Computed values

formula, symmetry, functional, density [g/cm³], cohesive energy [eV/atom], states at Fermi level [per eV per atom]
BaCaMg, I4mm, r²SCAN, 2.64, 1.97, 1.10